DFT results

Formula  Symmetry  Method  Result
Na2MnIn  F-43m  r2SCANh  largest atom-resolved magnetic moment 4.68 Bohr magnetons; magnetisation μ0M 0.01 T; energy of the lowest non-ferromagnetic order relative to the ferromagnetic state -6 meV per magnetic atom
Ti3Ta2Al15  I4/mmm, tetragonal  DFT (PBE)  total magnetic moment per atom 0.0 μ_B/atom